Simulation summary

At the MACE-MPA-0 (machine-learned potential) level, LaMo11Ir4 (P1) (middle pair) (remark: doubtful: the cells may differ in a second way, such as a distortion that only some of them made, so their differences needn't come from the stated change) shows a pair interaction energy (negative = attractive) of -0.612 eV.
At the DFT-PBEsol level, the As$_{\mathrm{Se}}$ defect (site 3 of 10) in a sheet of Hf$_{2}$Sn$_{2}$PtSe$_{10}$ (5% As-doped) (remark: doubtful) shows a work function φ of 5.42 eV.
According to hybrid DFT (HSE06), the neutral V$_{\mathrm{Se}}$ defect (6-fold site) in a sheet of Bi$_{2}$SSe$_{2}$ (calculated in a cell of 35 atoms) (remark: doubtful) has an electron affinity of 5.01 eV.
According to DFT-PBEsol, the neutral Mg$_{\mathrm{Ag}}$ defect in Ba$_{4}$MgAg$_{2}$ (P6$_{3}$/mmc) (calculated in a cell of 42 atoms) has a density of states within about 0.4 eV of the Fermi energy of 0.956 states/eV per atom.
According to SOGGA, the Rh$_{\mathrm{V}}$ defect in paramontroseite vanadium(IV) oxide (Pnma) (site fraction 1/8) has a density of states within about 0.4 eV of the Fermi energy of 0.484 states/eV per atom, a spin polarization near the Fermi level of 69.76 %, a total spin moment m$_{s}$ of the cell of 5.949 Bohr magnetons and a maximum site-projected spin moment of 1.117 Bohr magnetons.
According to DFT-PBEsol, CaY$_{2}$O$_{2}$ (I4/mmm) has a density of states within about 0.2 eV of the Fermi energy of 0.657 states/eV per atom, an isotropic shear modulus μ (Hill approximation) of 23.74 GPa, a Young's modulus E in the Hill approximation of 59.95 GPa, an elastic stiffness coefficient c$_{11}$ of 103.3 GPa, an elastic stiffness coefficient c$_{12}$ of 23.30 GPa and an elastic stiffness coefficient c$_{13}$ of 20.49 GPa.
According to HISS, RhCu$_{5}$(101) (P4/mmm) (10.0 Å thin film) (remark: doubtful: it includes the strain energy of another functional's geometry) has a specific surface energy of 1.59 J/m2.
At the GW (G0W0 from r2SCAN) level, Zn$_{2}$HgSe$_{3}$ (P1) shows a computed VBM–CBM gap of 1.05 eV.
According to hybrid DFT (HSE06), zinc monoselenide(010) (Pmmn) (18.4 Å thin film) has a nearest-neighbor distance averaged over all atoms of 2.446 Å, a separation of the film's two opposite outermost atomic planes of 16.60 Å and a minimum distance between any two atoms of 2.402 Å.
At the DFT (LDA) level, the neutral H$_{\mathrm{i}}$ defect in KBaCoH$_{6}$ (F-43m) (calculated in a cell of 36 atoms) (remark: doubtful: the moment doesn't fit the electron count, so bands are partly filled on this k-mesh) shows a computed widest DOS gap near the Fermi level E$_{F}$ of 1.084 eV and a computed occupied-unoccupied gap of 0.000 eV.
At the sX-LDA level, the (0001) surface of Mg3BN3 (P63/m) (11.2 Å film) shows a computed VBM–CBM gap of 2.57 eV.
At the TM level, Ga substituting for C in Sr2CN2ClBr (Cm) (12.5% Ga) shows a total spin moment m$_{s}$ of the cell of 1 Bohr magnetons and a maximum site-projected spin moment of 0.459 Bohr magnetons.
According to hybrid DFT (HSE06), HfTi$_{2}$Te$_{3}$ (P-62c) has an average volume per atom of 21.7 Å^3/atom.
At the hybrid DFT (HSE06) level, Ru$_{2}$Ir$_{3}$Co$_{2}$(100) (C2/m) (4.3 Å thin film) (remark: doubtful: the run may have ended in a false, metastable or unconverged electronic or spin state) shows a total magnetic moment per atom of 1.00 μB per atom.
At the DFT-PBEsol level, the neutral V$_{\mathrm{Te}}$ defect in Rb$_{2}$TeSe$_{2}$ (Cc) (30-atom simulation cell, with respect to the elemental phases) (remark: doubtful) shows a formation energy E$_{f}$ of 1.85 eV.
According to DFT-PBEsol, AlIn$_{2}$Sb$_{3}$ (Imm2) has a formation energy from the elements of 0.01 eV atom⁻¹.
At the rVV10 level, Ti2Mo3S10 (Cm) shows a bulk modulus B$_{0}$ of 54 GPa.
At the BEEF-vdW level, a neutral Ag vacancy (next to 2 Ag, 5 Al and 5 Zn) in Ag3Zn4Al4 (P-1) (33-atom cell, from the pure elements) (remark: doubtful: it includes the strain energy of another functional's geometry) shows a formation energy E$_{f}$ of 0.29 eV.
According to vdW-DF3-opt2, a neutral Hf vacancy (site 3 of 3) in Hf6VC7 (C2/m) (42-atom cell, from the pure elements) (remark: doubtful: it includes the strain energy of another functional's geometry) has a formation energy E$_{f}$ of 8.40 eV.
According to TM, a 2D form of Ta$_{2}$Cr$_{2}$O$_{11}$ (R-3m) (2L) has an electron affinity of 6.38 eV.
According to WC, HfZr$_{12}$Zn$_{3}$ (P4/mmm) has a density of states within about 0.4 eV of the Fermi energy of 1.070 states/eV per atom.
At the SevenNet-0 (machine-learned potential) level, Ti$_{2}$FeIn (P4/mmm) shows an elastic stiffness coefficient c$_{44}$ of 26.58 GPa, a VRH Poisson's ratio of 0.390, a polycrystalline P-wave velocity of 4.989 km/s, a transverse wave speed c$_{T}$ in a polycrystalline solid of 2.119 km/s and a Debye temperature from elastic constants of 280.4 K.
According to PBEsol+DMFT, Zr$_{4}$NiGe (I422) has a largest paramagnetic-state d-shell local moment at long times of 0.058 Bohr magnetons and a max. d-shell μ$_{inst}$ of 1.048 Bohr magnetons.
At the DFT-PBEsol level, the Ru$_{\mathrm{Ge}}$ defect in hexagonal-diamond germanium (site fraction 1/48) shows a ΔE$_{sub}$ of 1.35 eV.
According to DFT (r2SCAN), Zr substituting for Ti (next to 5 C and 1 N) in TiHfCN (P4mm) (1 in 12) has a density of states within about 0.4 eV of the Fermi energy of 0.276 states/eV per atom.
At the EV93 level, the (001) surface of Mg2Si (Pnma) (16.0 Å film) shows a density of states within about 0.2 eV of the Fermi energy of 0.184 states/eV per atom.
At the hybrid DFT (HSE06) level, Cu$_{3}$Al(11-20) (P3m1) (4.0 Å thin film) shows a density of states within about 0.2 eV of the Fermi energy of 0.366 states/eV per atom.
According to DFT (r2SCAN), the S$_{\mathrm{Se}}$ defect (6-fold site) in BaMnZnSe$_{3}$ (Cmcm) (site fraction 1/18) (remark: not the ground state) has a total spin moment m$_{s}$ of the cell of 30 Bohr magnetons and a maximum site-projected spin moment of 4.599 Bohr magnetons.
According to DFT (r2SCAN), CsScMnBr$_{6}$(11-20) (P312) (3.4 Å thin film) has a total magnetic moment per atom of 0.56 μB per atom.
At the r2SCAN+D3(BJ)-ATM level, the (110) surface of TaAu5 (C2/m) (8.3 Å film) shows a work function φ of 4.98 eV.
At the vdW-DF-cx level, Lu substituting for Ti in TiRh3 (Pm-3m) (25% Lu) shows a density of states within about 0.4 eV of the Fermi energy of 0.952 states/eV per atom.
According to HSE12s, Ti$_{4}$AlSnC$_{2}$(11-20) (P-6m2) (4.6 Å thin film) has a density of states within about 0.2 eV of the Fermi energy of 0.572 states/eV per atom.